compound & symmetry & system & functional & remark & result & measured \\
\hline
HfNb2C2 & R-3m & - & r2SCAN+rVV10 & - & V/N 13.4 Å^3/atom & - \\
Ag2HgSnTe3S(101) surface & P1 & - & r2SCAN+rVV10 & perhaps lowered by a distortion & surface energy σ 0.35 J/m^2 & - \\
Sc2IrO6 & P321 & - & DFT (r2SCAN) & - & maximum local magnetic moment 1.14 μ_B; magnetization 0.00 T; energy advantage of parallel spin alignment over the best alternative arrangement -54 meV per magnetic atom & - \\
GeSi2Se6 & C2/c & - & G0W0@r2SCAN (with r2SCAN's spin-orbit coupling added) & - & calculated smallest direct gap from G0W0 with spin-orbit coupling 2.49 eV; calculated Eg,dir − Eg (G0W0+SOC) 0.00 eV & - \\
ErCu2Ge2(112) surface & I4/mmm & - & DFT (r2SCAN) & - & surface energy σ 1.29 J/m^2 & - \\
Ni13Pt2 & P-1 & - & DFT (r2SCAN) & - & elongation ratio of the Wulff shape 1.094; flatness of the minimum-surface-energy crystal shape 1.03; percentage area of the main crystallographic form in the equilibrium habit 16 %; ⟨γ⟩_Wulff 2.03 J/m^2; energy of formation for a particle 5 nanometres in size 0.232 eV atom⁻¹; particle sphericity from the Wulff construction 0.94 & - \\
L10 FePd(101) surface & - & - & RPBE & - & E_ads(O) from RPBE -0.054 eV & - \\
Ba5Sr4Ca4 & I4/m & - & r2SCAN+rVV10 & - & B0 12 GPa & - \\
C49 TiSi2 & Cmcm & - & r2SCAN-L & - & ρ_calc 4.04 g/cm3; Fermi-level density of states 0.24 per eV per atom & density = 3.85 g/cm³ (C49, X-ray) \\
TiFe & Pm-3m & dilute Lu solute & DFT (r2SCAN) & - & E_sol(Lu_Ti) 1.37 eV; E_sol(Lu_Ti) at the solubility limit 1.37 eV; volume change per Lu atom substituting for Ti 7.5 Å^3; Lu_Ti–vacancy binding energy 0.25 eV & - \\
Pb7SnTe8 & Fm-3m & - & hybrid DFT (HSE06) & - & calculated band gap in the presence of spin-orbit coupling 0.00 eV & - \\
Ba2InO3F(100) surface & P4/nmm & - & r2SCAN+rVV10 & - & E_vac − E_VBM (semilocal DFT) 3.83 eV; EA (semi-local DFT) 0.98 eV & - \\
TiSnSe3 & Pnma & - & HSE06+D3 & - & E_form -0.94 eV atom⁻¹ & - \\
RuSi15C16 & I-43m & - & DFT (r2SCAN) & - & net magnetization 0.00 μB/atom & - \\
Co7NiSi16 & Fm-3m & - & DFT (r2SCAN) & - & net magnetization 0.00 μB/atom & - \\
Y7InCr8Te8O48 & P-1 & - & r2SCAN+U & - & maximum local magnetic moment 2.42 μ_B; magnetization 0.00 T; energy advantage of parallel spin alignment over the best alternative arrangement -5 meV per magnetic atom & - \\
ZrZn3(10-10) surface & P6_3/mmc & - & DFT (r2SCAN) & - & E_vac − EF 4.34 eV & - \\
PbZn15Ti16O48 & R3 & - & HSEsol & - & calculated band gap in the presence of spin-orbit coupling 2.99 eV; ρ_calc 5.59 g/cm3; formation energy ΔEcp relative to the most competing phases 61 meV per atom & - \\
Na2Zn2Si2O7(100) surface & Ama2 & - & r2SCAN+rVV10 & - & EA (semi-local DFT) 2.00 eV; E_vac − E_VBM (semilocal DFT) 6.02 eV & - \\
clinopyroxene CaZnGe2O6(22-1) surface & - & - & DFT (r2SCAN) & - & surface energy σ 0.98 J/m^2 & - \\
ScTi4N6(130) surface & Cmcm & - & DFT (r2SCAN) & - & E_vac − EF 3.19 eV & - \\
W2CuAl5 & P-4m2 & - & DFT (PBEsol) & - & ⟨γ⟩_Wulff 2.15 J/m^2; flatness of the minimum-surface-energy crystal shape 1.12; elongation ratio of the Wulff shape 1; particle sphericity from the Wulff construction 0.93; energy of formation for a particle 5 nanometres in size 0.091 eV atom⁻¹ & - \\
Fe4CoSi & P3m1 & - & DFT (r2SCAN) & - & net magnetization 1.89 μB/atom & - \\
Cd4Te2SeS & I-42m & - & HSE06+D3 & - & net magnetization 0.00 μB/atom & - \\